First-principles data

glassy InGaZnO₄, O atom (bonded to 2 In and 2 Ga; 2.93 Å from the defect) at interstitial H (charge -1; as a hydroxyl; nearest metals Ga at 2.6 Å, Ga at 2.7 Å, In at 2.9 Å, Ga at 3.0 Å and Ga at 3.4 Å) by HSE06 on r2SCAN geometries (remark: such values missed their lab check; a learned potential made the glass; metals trap two of the electrons, and in HSE06 such forms are almost never as stable as charge +1; includes a lasting rearrangement of the glass) => ¹⁷O quadrupolar coupling constant C_Q -2.13 MHz